Simulation summary

a-InGaZnO (In:Ga:Zn = 2:1:2), O atom (bonded to 2 In and 1 Zn; to 3 In and 1 Zn without the defect; 3.14 Å from the defect) at interstitial H (charge -1; as H on metal; nearest metals Zn at 1.6 Å, In at 2.1 Å, Zn at 2.5 Å, Ga at 2.5 Å and Zn at 3.2 Å); HSE06 on r2SCAN geometries (remark: such values missed their lab check; a learned potential made the glass; usually not the lowest form at this charge; includes a lasting rearrangement of the glass); oxygen-17 quadrupolar coupling C_Q: 4.68 MHz
amorphous In-Ga-Zn oxide (In:Ga:Zn = 1:1:2), O atom (bonded to 2 In, 1 Ga and 1 Zn; 2.91 Å from the defect) at an O vacancy (charge +2; the missing O was bonded to 1 Ga and 2 Zn; nearest metals Zn at 1.9 Å, Zn at 2.1 Å, Ga at 2.6 Å, Ga at 3.1 Å and Zn at 3.2 Å); LAK on r2SCAN geometries (remark: such values missed their lab check; a learned potential made the glass); oxygen-17 quadrupolar coupling C_Q: 3.53 MHz
InGaZnO4 (amorphous, low density, 5.24 g/cm³), O atom (bonded to 3 In and 1 Zn; 3.22 Å from the defect) at an O vacancy holding one H (charge +1; as H on metal; the missing O was bonded to 2 In and 1 Ga; nearest metals Ga at 1.8 Å, In at 2.3 Å, In at 2.4 Å, Ga at 3.3 Å and In at 3.4 Å); LAK on r2SCAN geometries (remark: such values missed their lab check; a learned potential made the glass; the sign means little, as η is near 1); oxygen-17 quadrupolar coupling C_Q: -2.28 MHz
a-InGaO (In:Ga = 1:5), O atom (bonded to 3 Ga at 1.84 to 1.95 Å) (the higher in coupling of 2 such), pristine, quenched model 2; DFT-r2SCAN (remark: such values missed their lab check; a learned potential made the glass); oxygen-17 quadrupolar coupling C_Q: 4.99 MHz; EFG asymmetry parameter η: 0.13
a-InGaZnO (In:Ga:Zn = 2:1:1), O atom (bonded to 2 In and 1 Ga at 1.80 to 2.15 Å) (the lower in coupling of 2 such), pristine, quenched model 3; LAK on r2SCAN geometries (remark: such values missed their lab check; a learned potential made the glass); oxygen-17 quadrupolar coupling C_Q: 4.75 MHz
a-InGaO (In:Ga = 3:1), O atom (bonded to 3 In and 1 Ga at 1.91 to 2.34 Å), pristine, quenched model 2; DFT-r2SCAN (remark: such values missed their lab check; a learned potential made the glass); oxygen-17 quadrupolar coupling C_Q: 2.44 MHz; EFG asymmetry parameter η: 0.54
amorphous In-Ga-Zn oxide (In:Ga:Zn = 4:2:3), O atom (neighbours In at 2.07 Å (which has 6 O), In at 2.08 Å (5 O), In at 2.19 Å (3 O); 3.32 Å from the defect) at an O vacancy holding one H (charge -1; as H on metal; the missing O was bonded to 3 In; nearest metals In at 1.4 Å, In at 2.1 Å, In at 2.3 Å, Zn at 2.9 Å and Zn at 3.3 Å); HSE06 on r2SCAN geometries (remark: such values missed their lab check; a learned potential made the glass; it may ionize in a larger cell; metals trap two of the electrons, and in HSE06 such forms are almost never as stable as charge +1; the sign means little, as η is near 1); oxygen-17 quadrupolar coupling C_Q: 4.66 MHz; EFG asymmetry parameter η: 0.98
a-InGaZnO (In:Ga:Zn = 2:2:1), O atom (bonded to 2 In, 1 Ga and 1 Zn; 3.18 Å from the defect) at interstitial H (charge +1; as a hydroxyl; nearest metals In at 2.3 Å, Ga at 2.6 Å, In at 2.6 Å, In at 2.7 Å and Ga at 2.9 Å); DFT-r2SCAN (remark: such values missed their lab check; a learned potential made the glass); oxygen-17 quadrupolar coupling C_Q: 2.41 MHz; EFG asymmetry parameter η: 0.57
a-InZnO (In:Zn = 1:2), O atom (bonded to 4 Zn at 1.90 to 2.00 Å), pristine, quenched model 1; DFT-r2SCAN (remark: such values missed their lab check; a learned potential made the glass); oxygen-17 quadrupolar coupling C_Q: -1.78 MHz; EFG asymmetry parameter η: 0.53
amorphous In-Zn oxide (In:Zn = 1:1), O atom (bonded to 4 In; 3.99 Å from the defect) at interstitial H (charge +1; as a hydroxyl; nearest metals Zn at 2.2 Å, Zn at 2.3 Å, In at 2.4 Å, Zn at 2.8 Å and In at 2.9 Å); HSE06 on r2SCAN geometries (remark: such values missed their lab check; a learned potential made the glass); oxygen-17 quadrupolar coupling C_Q: 2.61 MHz
a-InZnO (In:Zn = 1:3), O atom (bonded to 1 In and 3 Zn at 1.99 to 2.38 Å), pristine, quenched model 2; r2SCAN with semicore states (remark: such values missed their lab check; a learned potential made the glass); oxygen-17 quadrupolar coupling C_Q: 1.62 MHz
amorphous In-Ga-Zn oxide (In:Ga:Zn = 2:3:1), O atom (bonded to 1 In, 2 Ga and 1 Zn; 2.73 Å from the defect) at an O vacancy (charge 0; the missing O was bonded to 1 In and 2 Ga; nearest metals Ga at 1.5 Å, Ga at 1.5 Å, In at 2.3 Å, Ga at 2.7 Å and Ga at 3.5 Å); HSE06 on r2SCAN geometries (remark: such values missed their lab check; a learned potential made the glass; the sign means little, as η is near 1); oxygen-17 quadrupolar coupling C_Q: -3.12 MHz
amorphous In-Ga oxide (In:Ga = 1:1), O atom (bonded to 2 In and 2 Ga at 1.93 to 2.25 Å), defect-free, quenched sample 1; HSE06 on r2SCAN geometries (remark: such values missed their lab check; a learned potential made the glass); oxygen-17 quadrupolar coupling C_Q: -3.11 MHz
a-InGaZnO (In:Ga:Zn = 5:1:6), O atom (bonded to 2 In and 2 Zn; 2.98 Å from the defect) at an O vacancy (charge +2; the missing O was bonded to 3 In and 1 Zn; nearest metals In at 2.4 Å, In at 2.5 Å, Zn at 2.7 Å, In at 2.9 Å and Zn at 3.1 Å); HSE06 on r2SCAN geometries (remark: such values missed their lab check; a learned potential made the glass); oxygen-17 quadrupolar coupling C_Q: -2.44 MHz
a-InGaZnO (In:Ga:Zn = 4:1:1), O atom (bonded to 3 In and 1 Zn; 3.55 Å from the defect) at interstitial H (charge -1; as a hydroxyl; nearest metals In at 2.4 Å, Zn at 2.5 Å, In at 2.5 Å, In at 2.8 Å and In at 2.9 Å); HSE06 on r2SCAN geometries (remark: such values missed their lab check; a learned potential made the glass; metals trap two of the electrons, and in HSE06 such forms are almost never as stable as charge +1; includes a lasting rearrangement of the glass); oxygen-17 quadrupolar coupling C_Q: 2.65 MHz
amorphous In-Ga-Zn oxide (In:Ga:Zn = 1:3:2), O atom (bonded to 3 In and 1 Ga; 3.23 Å from the defect) at interstitial H (charge +1; as a hydroxyl; nearest metals Zn at 2.4 Å, In at 2.5 Å, In at 2.8 Å, Ga at 2.9 Å and Zn at 2.9 Å); LAK on r2SCAN geometries (remark: such values missed their lab check; a learned potential made the glass); oxygen-17 quadrupolar coupling C_Q: -2.53 MHz